r2SCAN+rVV10//rev-vdW-DF2 gives the reaction BOH* → OH* + B* on Mo(110) (remark: not checked against measurements) a reaction energy with each species adsorbed separately of -0.14 eV.